[SevenNet-0 (machine-learned potential)] indium scandium nitride (InScN2) in #187: configurational energy relative to the ordered P-3m1 structure containing 50% unlike pairs = -12.09 meV atom⁻¹
[BEEF-vdW] InSnCu2 in P-6m2 (remark: doubtful: it includes the strain energy of another functional's geometry): configurational energy relative to the ordered P-3m1 structure containing 50% unlike pairs = -4.322 meV atom⁻¹